Simulation summary

HSE06 on r²SCAN+rVV10 geometries predicts that antipolar orthorhombic (Pbca) HfO2 with Mg on 3.12% of the cation sites and Mo on 3.12% of the cation sites (stress-free, one quasi-random Hf30MgMoO64 cell) (remark: not checked against measurements) has a highest occupied energy level vs. that of the polar Pca2_1 polymorph, aligned on the anions of -0.15 eV and a conduction-band offset relative to the polar Pca21 phase (anion-aligned) of -0.01 eV.
RPBE predicts that Mo at the fcc Ir Σ9 (114)[1-10] symmetric tilt GB (A = 1.25 nm² per solute) (remark: only its sign in r2SCAN was checked against measurements; the parted cell's thin grains changed as it relaxed) has a Rice-Wang ΔW_sep per solute, no solute migration to a better surface site after cleavage (< 0 embrittling) of 0.71 eV.
r²SCAN+rVV10 gives the reaction O-Mn(C5H5)* + HCOOH → O-Mn(O2CH)* + CpH (co-reactant's ligand exchange; following O-H* + MnCp2 → O-Mn(C5H5)* + CpH; the grafted Mn is bonded to one O and one OH of the surface) on alpha-cristobalite SiO2 (101) surface, single silanol coverage 4.9 /nm² (cell cross-section 1.63 nm² parallel to the surface) (remark: the reference surface isn't in its lowest form; the reference surface relaxed to a lower form; the surface rearranged as it relaxed) a zero-point correction to E_a from the adsorbed state of -0.13 eV, a ZPE correction to the transition state energy, referenced to the separated reactants of -0.10 eV, a zero-point energy correction to the adsorption energy before reaction of 0.03 eV and a ΔZPE of reaction (separated reactants → separated products) of -0.02 eV.
HSE06 hybrid DFT gives an oxygen vacancy defect paired with an aluminum dopant on an yttrium site in cubic yttrium sesquioxide (charge +1, spin 1/2, on the Y site with 6 O at a mean 2.28 Å, about C1 symmetry, nucleus: Y with 5 O at 2.20 to 2.34 Å, 4.1 Å from the atom with the most spin) (remark: hardly checked against measurements for such a metal; the orbital term is left out, and may be large; the isotropic part lacks core polarization) a ⁸⁹Y Fermi contact coupling a_iso of -72.7 MHz and an anisotropic ⁸⁹Y hyperfine parameter b (A∥ = a + 2b) of -4.99 MHz.
RPBE ΔSCF on r²SCAN+rVV10 geometries gives a surface Pt atom (bonded to H and 9 Pt; level with the adsorbate-free surface's top heavy atom; one of 3 alike) beside adsorbed atomic H on bare Pt(111) (coverage 0.94 per nm²) a BE(Pt 4f7/2) relative to the Fermi edge with single-line experimental calibration of 70.83 eV and a Pt 4f7/2 relative binding energy (substrate line set to zero) of -0.24 eV.
HSE06 on r²SCAN+rVV10 geometries gives the nonpolar orthorhombic Pbcn polymorph of HfO2 in which Al occupies 3.12% and Y occupies 3.12% of the metal sites while vacancies on 1.56% of the O sites maintain electroneutrality (cell and ions relaxed to zero stress, single Hf30AlYO63 SQS cell) (remark: not checked against measurements) a calculated band gap (counting any defect levels) of 5.76 eV.
r²SCAN on HSE06 geometries gives sulfur on a lattice site paired with platinum on a lattice site in elemental silicon (Si) (charge -1, spin 1/2, about Cs symmetry, nucleus: Si with 4 Si at 2.36 to 2.37 Å, 3.83 Å from the atom with the most spin, mean of 2 alike) (remark: this charge is never the stable one; the isotropic part lacks core polarization) a ²⁹Si isotropic hyperfine coupling constant of -42.3 MHz and an anisotropic HF interaction constant b for ²⁹Si (defined by A∥ = a + 2b) of -3.61 MHz.
RPBE//rev-vdW-DF2 predicts that SiBrI3(ads) → SiBrI2(ads) + I(ads) on tetragonal MoSi2(110) (Mo/Si termination) (remark: the barrier may be too low, as DFT didn't follow the whole path) has a reaction barrier measured from the adsorbed reactant of 0.29 eV and an apparent activation energy relative to the gas-phase reactant of -1.17 eV.
LC-ωPBE gives an O vacancy near the interface of GeO2 on Ge(001) (5.1 Å into the amorphous GeO2 from interface 2, total charge 0, reaction: Ge-Ge + a free H atom → Ge• + H-Ge, or a bridge of H) (remark: one path at one site in one model; not checked against measurements) an energy of the transition state relative to the final state of 2.37 eV.
RPBE gives Mg migration along the hcp Ru (10-11)[1-210] symmetric tilt GB (remark: the same calculation in r2SCAN missed its lab check) an E_seg relative to the most stable bulk Ru site (negative = bound) of -0.30 eV.
LAK on r²SCAN geometries gives an O atom (bonded to 1 In, 1 Ga and 1 Zn; 3.42 Å from the defect) at an O vacancy holding one H (charge -1; as H on metal; the missing O was bonded to 1 In, 1 Ga and 1 Zn; nearest metals Ga at 1.6 Å, In at 1.9 Å, Zn at 1.9 Å, Ga at 3.2 Å and In at 3.5 Å) in InGaZnO4 (amorphous, quench rate = 3 K/ps) (remark: such values missed their lab check; a learned potential made the glass; metals trap two of the electrons, and in HSE06 such forms are almost never as stable as charge +1; includes a lasting rearrangement of the glass; the sign means little, as η is near 1) a NQCC C_Q for ¹⁷O of 2.91 MHz.
r2SCAN meta-GGA gives Ir on N's site in TaN in P-6m2 (rich limits set by the pure elements or spontaneous vacancies, ignoring other compounds) (remark: not checked against measurements) an Ir impurity formation energy in the Ta-rich limit, referenced to bulk Ir of 7.80 eV and an Ir impurity formation energy in the N-rich limit, referenced to bulk Ir of 10.45 eV.
r²SCAN on HSE06 geometries gives Bi on Ti's site in anatase TiO2 in I41/amd (charge 0, spin 1/2, about D2d symmetry, nucleus: O with 2 Ti at 1.89 to 1.96 Å and 1 Bi at 2.11 Å, 2.11 Å from the atom with the most spin, mean of 4 alike) (remark: this charge is never the stable one; in a test radical the isotropic part was over 25% off the all-electron value) an isotropic part of the ¹⁷O hyperfine tensor of -57.3 MHz and a ¹⁷O dipolar hyperfine coupling T (A∥ = a_iso + 2T) of -12.5 MHz.
r²SCAN molecular dynamics gives one impact of a neutral 5 eV H atom on rearranged a-Si3N4 slab with NH2 and NH species (incident along the normal, aimed at a point 0.1 Å from the highest Si atom, on a line that passes 0.60 Å from H 0.7 Å above the top and 0.66 Å from N at the top, slab at 0 K) (remark: one trajectory, not a mean; a learned potential made the glass) an energy of the most energetic H recoil in the target of 1.75 eV.
r²SCAN+rVV10 gives tetragonal (P42/nmc) HfO2 with Se on 3.12% of the anion sites (stress-free, Hf32O62Se2 cell) (remark: not checked against measurements; the tetragonal cell is distorted, and is tetragonal only on average) an average high-frequency dielectric constant ε_∞ of 4.93.
transition-state theory on r²SCAN+rVV10 gives one Ar atom in a-La2Si2O7 (at one cell's bottleneck, in a ring of 3 La, 2 Si and 5 O atoms, centred 1.73 Å from the nearest atom of the undisturbed glass, closest contact Ar to La 2.68 Å) (remark: not checked against measurements; a learned potential made the glass; bonds of the glass change; one of the path's saddles is unconfirmed, so the barrier may be too low; uncertain by an order of magnitude or more; a real film may be far more permeable) a log_10 of the 25 °C dilute-gas permeability through that cell, expressed in mol s⁻¹ m⁻¹ Pa⁻¹ of -58.8, a log_10 of the 200 °C dilute-gas permeability through that cell, expressed in mol s⁻¹ m⁻¹ Pa⁻¹ of -42.3, a log_10 of the 400 °C dilute-gas permeability through that cell, expressed in mol s⁻¹ m⁻¹ Pa⁻¹ of -34.0 and a log_10 of the 900 °C dilute-gas permeability through that cell, expressed in mol s⁻¹ m⁻¹ Pa⁻¹ of -25.5.
HISS predicts that near-interfacial nitrogen vacancy in the Al2O3/Al0.25Ga0.75N(0001) system (d = 1.5 Å into Al0.25Ga0.75N, interface 1: Ga-polar Al0.25Ga0.75N(0001)/Al2O3) (remark: one site in one model; a metastable level in HSE06; the same calculation in HSE06 missed its lab check) has a 0/-1 CTL relative to the Al0.25Ga0.75N VBM of 3.88 eV.
HSE06 on r²SCAN geometries gives a recoiling Sb atom in GaSb in F-43m (bonded to 4 Ga, 144-atom cell at 0 K, kicked about 3° off [110], 33° from pointing at a bonded neighbour, on a line that passes 0.2 Å from the Sb atom 4.3 Å ahead, one trajectory after a recoil of 15.7 eV) (remark: not checked against measurements) an excess potential energy ΔE_pot over the pristine lattice at the trajectory's highest-energy snapshot of 13.81 eV.
RPBE//r²SCAN+rVV10 predicts that the etch step CCl4(g) → CCl3 (on 1 Ru) + Cl (on 1 Ru), where the CCl3 is held only through its Cl, with no bond from its C to the surface (CCl4 breaking its C-Cl bond) on bare RuAl(110) (1.00 nm² cell) (remark: not checked against measurements; its electronic state is in doubt; r2SCAN+rVV10's magnetism here may be an artefact) has an energy of the lowest-lying product found for the same dissociation relative to the separated reactants (connectivity may differ from that written) of -1.35 eV.
LAK on r²SCAN geometries gives an In atom (bonded to 6 O; 3.64 Å from the defect) at interstitial H (charge -1; as H on metal; nearest metals In at 1.8 Å, Ga at 2.9 Å, Ga at 3.0 Å, Ga at 3.2 Å and Ga at 3.3 Å) in a-In-Ga-O (cation ratio In:Ga = 1:1) (remark: such values missed their lab check, which had only other elements; a learned potential made the glass; usually not the lowest form at this charge) a ¹¹⁵In NQCC (C_Q) of 178 MHz.
rev-vdW-DF2//r²SCAN+rVV10 gives the reaction CCl4(g) → CCl3* + Cl* (dissociative adsorption; CCl3 goes to the As atom and Cl to the Ga atom) at the two atoms of one dimer (bare Ga and bare As) on bare GaAs(001)-c(4×4)α (dimer in the middle position of its block, in-plane cell area 1.28 nm²) (remark: r2SCAN+rVV10 missed its lab check on barriers) a forward reaction barrier from the adsorbed state of 0.34 eV, an energy of the transition state above the separated reactants of -0.17 eV, a ΔE‡_rev of 1.47 eV and an effective energy barrier (largest climb from any state to any later state on the path) of 0.34 eV.
r²SCAN with HSE06 band edges gives a boron dopant on a sulfur site in sphalerite (zinc monosulfide) (optimal growth conditions for doping, B at -0.04 eV and S at -1.97 eV on a chemical-potential scale where the pure elements are 0) (remark: an unsure finite-size correction; not checked against measurements) a defect formation energy at the valence band maximum (q = -3) of 12.13 eV.
r²SCAN with half a core hole gives an O atom (neighbours Ga at 1.85 Å (which has 4 O), Ga at 1.88 Å (5 O), Ga at 1.93 Å (4 O); 2.61 Å from the defect) at an O vacancy (charge 0; the missing O was bonded to 2 Ga and 1 Zn; nearest metals Ga at 1.4 Å, Zn at 1.7 Å, Ga at 1.8 Å, Zn at 3.3 Å and Ga at 3.5 Å) in a-Ga-Zn-O (cation ratio Ga:Zn = 2:1) (remark: such values missed their lab check; a learned potential made the glass) an O K-edge onset energy relative to that of the same atom in the defect-free cell of -1.01 eV and an O K-edge XANES centroid shift (same atom, with defect minus without) of -0.22 eV.
optB88-vdW//rev-vdW-DF2 predicts that SiFN(CH3)2 adsorbed on Si-terminated HfSi(210) (axes b < c < a) (remark: the same calculation in rev-vdW-DF2 missed its lab check) has an E_f vs. CH4(g), NH3(g), SiH4(g), HF(g) and H2(g) of -1.13 eV.
TASK on r²SCAN geometries predicts that S-doped 4H-SiC (P6₃mc, 3.0×10²¹ cm⁻³, 6.25% of Si sites substituted) (neutral dopants periodically arranged on quasi-cubic sites (4 C neighbors, C_s symmetry), undoped lattice constants from r2SCAN, SOC omitted) (remark: not checked against measurements) has a ΔE on doping of the lowest split VBM level of -0.067 eV, a spectral weight (SW) of the lowest of the levels split from the top of the valence band of 44 %, a change in energy with doping of the next-to-lowest level arising from valence band edge splitting of 0.183 eV and a weight of the second-lowest split VBM level in the spectral function of 33 %.
HSE06 hybrid DFT predicts that O_i point defect near the SiO2-on-Si3N4 interface (within amorphous Si3N4, 1.5 Å off interface 2, attached to 3 Si in charge state q = +2, to 2 Si in charge state q = -2) (remark: one site in one model; the glass itself may hold the carrier; includes a wider rearrangement of the stack; the defect moves or rebonds away from this site; this method missed its lab check) has a thermodynamic charge-state transition energy (+1/0) measured from the valence band top of amorphous Si3N4 of 0.27 eV, a (+1/0) charge transition level below the CBM of amorphous Si3N4 of 4.17 eV, a thermodynamic charge-state transition energy (+1/0) measured from the valence band top of amorphous SiO2 of 2.60 eV and a (+1/0) charge transition level below the CBM of amorphous SiO2 of 4.87 eV.
r²SCAN+rVV10 + harmonic transition-state theory on rescaled r²SCAN geometries and vibrations predicts that sulfur hopping between interstitial positions in orthorhombic dinickel silicide (Ni2Si) in Pnma (along [010], the fastest diffusion direction) (remark: not checked against measurements; the small cell strains the interstitial, raising its energy; the small cell strains the saddle, raising its energy; an unconverged hop may be higher; most of the impurity would be trapped at vacancies, so a measured diffusivity would be lower) has a common logarithm of the diffusion constant in m² s⁻¹ at 100 °C of -8.9, a common logarithm of the diffusion constant in m² s⁻¹ at 400 °C of -8.0, a common logarithm of the diffusion constant in m² s⁻¹ at 800 °C of -7.7, an activation energy for diffusion from the Arrhenius slope at 400 °C of 0.13 eV and a base-10 logarithm of the Arrhenius prefactor for diffusion in m²/s at 400 °C of -7.0.
PBEsol + non-self-consistent spin-orbit coupling on rescaled r²SCAN geometries gives a free-standing (0001) slab, 2.23 nm thick, of hexagonal rhenium (Re) in P63/mmc (10-atomic-layer film with current flowing along [11-20] at 300 K) (remark: not checked against measurements) a width-normalised ballistic conductance for a chemical potential shift of -0.2 eV of 33.9 G₀/nm, a width-normalised ballistic conductance for a chemical potential shift of -0.1 eV of 32.2 G₀/nm, a width-normalised ballistic conductance for a chemical potential shift of +0.1 eV of 26.4 G₀/nm and a width-normalised ballistic conductance for a chemical potential shift of +0.2 eV of 25.5 G₀/nm.
r²SCAN on HSE06 geometries gives hydrogen at an interstitial site paired with an indium vacancy defect in indium monophosphide (InP) (charge -1, spin 1/2, about Cs symmetry, nucleus: P with 3 In at 2.56 Å, with the most spin) a Voronoi spin population of the atom of 0.695 electrons.
RPBE on rescaled r²SCAN geometries gives interstitial B paired with interstitial H in cubic molybdenum (Mo) in Im-3m (supercell: 108 sites, separation: 2.41 Å, shared host neighbors: 2, Mo neighbors: 6 for B, 4 for H) (remark: not checked against measurements) a binding energy E_b (positive values indicate an attractive interaction) of 0.050 eV.
TASK gives V_O with added N near the a-Al2O3/a-InGaZnO4 interface (within non-crystalline InGaZnO4, 1.5 Å from interface no. 1) (remark: one site in one model; shallow levels aren't counted; the passivant doesn't stay bonded at the defect; the defect moves or rebonds away from this site; a nearby site is lower; a lower state of another sort isn't counted; includes a wider rearrangement of the stack; a more oxidized form may be more stable; its depth differs with its charge) an equilibrium charge state for E_F = E_VBM of a-InGaZnO4 of 5 e.
PW6B95-D3(BJ)//ωB97X-D3(BJ) gives gaseous Mo(SiH2Br)Br3 (remark: the singlet is spin-contaminated, so the true gap may be twice this) a singlet–triplet gap (E_S − E_T) of 32.1 kJ/mol.